First-principles data

ScZrMo4 (space group F-43m), dilute Cu solute by DFT (r2SCAN) (remark: it replaces Mo) => enthalpy of dissolution per solute atom at saturation 1.08 eV, volume change of the host lattice -4.0 Å³ per solute atom
B20 FeGe (space group P213), dilute Ga solute by DFT (r2SCAN) (remark: it replaces Ge) => enthalpy of dissolution per solute atom at saturation -0.08 eV, volume change of the host lattice 0.5 Å³ per solute atom